First-principles data

With r²SCAN+rVV10, we obtain for a freestanding HfO$_2$ membrane with (010) faces and 6 cation layers, derived from the polar oIII polymorph (Pca2_1) (polar axis ∥ c, double-sided H$_2$O adsorption at 1 per 26 Å² per face) (remark: not checked against measurements) a layer-averaged cation Bader charge (cation layer 1 from the surface, mean of top and bottom) of 2.62 e, a layer-averaged cation Bader charge (cation layer 2 from the surface, mean of top and bottom) of 2.65 e and a layer-averaged cation Bader charge (cation layer 3 from the surface, mean of top and bottom) of 2.66 e.

With r²SCAN+rVV10, we obtain for a free-standing (101) film of 10 cation layers cut from tetragonal (P42/nmc) ZrO2 (indexed on a 3.6 × 3.6 × 5.2 Å cell, bare) (remark: not checked against measurements) a layer-averaged cation Bader charge (cation layer 1 from the surface, mean of top and bottom) of 2.67 e, a layer-averaged cation Bader charge (cation layer 2 from the surface, mean of top and bottom) of 2.69 e, a layer-averaged cation Bader charge (cation layer 3 from the surface, mean of top and bottom) of 2.69 e, a layer-averaged cation Bader charge (cation layer 4 from the surface, mean of top and bottom) of 2.69 e and a layer-averaged cation Bader charge (cation layer 5 from the surface, mean of top and bottom) of 2.69 e.

With r²SCAN+rVV10, we obtain for a free-standing (112) film of 12 cation layers cut from tetragonal (P42/nmc) Hf0.5Zr0.5O2 (indexed on a 3.6 × 3.6 × 5.2 Å cell, Hf and Zr in alternate planes, bare) (remark: not checked against measurements; it may have no barrier to the lower form; only metastable) a layer-averaged cation Bader charge (cation layer 1 from the surface, mean of top and bottom) of 2.59 e, a layer-averaged cation Bader charge (cation layer 2 from the surface, mean of top and bottom) of 2.64 e, a layer-averaged cation Bader charge (cation layer 3 from the surface, mean of top and bottom) of 2.68 e, a layer-averaged cation Bader charge (cation layer 4 from the surface, mean of top and bottom) of 2.67 e, a layer-averaged cation Bader charge (cation layer 5 from the surface, mean of top and bottom) of 2.68 e and a layer-averaged cation Bader charge (cation layer 6 from the surface, mean of top and bottom) of 2.68 e.